Computed values

Formula, Symmetry, Method, Result
La₂RuRhP₂O₂, P-4m2, DFT-r2SCAN, interband ε2 (3 eV) 10; interband ε2 (5 eV) 4.8
NaYCu₂P₂, P-3m1, DFT-r2SCAN, interband ε2 (3 eV) 7.4; interband ε2 (5 eV) 6.6
La₂RhIr₄B₄, Fmmm, DFT-r2SCAN, interband ε2 (0.5 eV) 24; interband ε2 (0.75 eV) 24; interband ε2 (1 eV) 27; interband ε2 (1.25 eV) 22; interband ε2 (1.5 eV) 20; interband ε2 (2 eV) 17
LaInGe₂, P4/mmm, DFT-r2SCAN, interband ε2 (0.5 eV) 77; interband ε2 (0.75 eV) 54; interband ε2 (1 eV) 42; interband ε2 (1.25 eV) 36; interband ε2 (1.5 eV) 25; interband ε2 (2 eV) 16
Pd₅Bi₂Se₂, C2/m, DFT-r2SCAN, interband ε2 (0.5 eV) 48; interband ε2 (0.75 eV) 43; interband ε2 (1 eV) 33; interband ε2 (1.25 eV) 27; interband ε2 (1.5 eV) 25; interband ε2 (2 eV) 19
ZrW₁₄Mo, Cmmm, DFT-r2SCAN, interband ε2 (0.5 eV) 49; interband ε2 (0.75 eV) 29; interband ε2 (1 eV) 29; interband ε2 (1.25 eV) 33; interband ε2 (1.5 eV) 32; interband ε2 (2 eV) 25
ScZr₂In, P4/mmm, DFT-r2SCAN, interband ε2 (3 eV) 11; interband ε2 (5 eV) 5.9
Ta₃SiS₆, P6₃/mcm, DFT-r2SCAN, interband ε2 (3 eV) 13; interband ε2 (5 eV) 15